Simulation summary

| Formula | Symmetry | Theory | Refraction index | Birefringence δ |
|---|---|---|---|---|
| cubic Sr2ScAsO6 | Fm-3m | r2SCAN, of the electrons alone, at long wavelengths | 2.009 | 0.000 |
| YB3O6 | P1 | r2SCAN, of the electrons alone, at long wavelengths | 1.657 | 0.114 |
| RbAg7S4 | P4/n | r2SCAN, of the electrons alone, at long wavelengths | 2.760 | 0.165 |
| rhombohedral AuRhS2 (gold rhodium sulfide) | R-3m | r2SCAN, of the electrons alone, at long wavelengths | 3.520 | 0.217 |